Calculated properties

* bare W(110), reaction [C4H3N]H* + Hf(NMe2)4 → [C4H3N]Hf(NMe2)3* + HNMe2 (Hf(NMe2)4 = tetrakis(dimethylamido)hafnium) at a full inhibitor layer of pyrrole (bound by pyrrole → C4H4N* + ½ H2; 4.7 per nm²), less one molecule per cell,, 1.48 nm² cell, gas at 10 Pa: transition-state theory on r2SCAN+rVV10 (remark: not checked against measurements; with estimated vibrations) log10 of net reaction events per site per second at 150 °C, disregarding competing reactions 4.1, log10 of net reaction events per site per second at 250 °C, disregarding competing reactions 3.3, log10 of net reaction events per site per second at 350 °C, disregarding competing reactions 1.8